DFT results

Formula & Symmetry & System & Functional & Remark & Result \\
\hline
Sc2ZrNiAu2Al3 & Amm2 & (010) surface, 12.5 Å film & DFT-PBEsol & - & theoretical bandgap energy 0.00 eV \\
GaZnMn4C2 & #187 & - & PBEsol+DMFT & - & maximum long-time d-shell magnetic moment in the paramagnetic phase 1.388 Bohr magnetons; maximum instantaneous local moment of a d shell 2.311 Bohr magnetons; ratio of the quasiparticle effective mass to the band mass 3.110 \\
La3PbC & Pm-3m & neutral Pb vacancy, 40-atom cell, from the pure elements & DFT-HSE06 & doubtful: it includes the strain energy of another functional's geometry & formation energy E_f 4.23 eV \\
CrClBr2 & #12 & 2D sheet, 1 layer & rev-vdW-DF2 & - & magnetic moment per atom 0.75 μ_B/atom \\